(101) YGeS surface in P4/nmm, slab thickness = 10.3 Å; LDA (remark: doubtful); vacuum work function 4.39 eV
(100) Ba₃Au₄ surface in Immm, slab thickness = 10.9 Å; PBEsol; vacuum work function 2.97 eV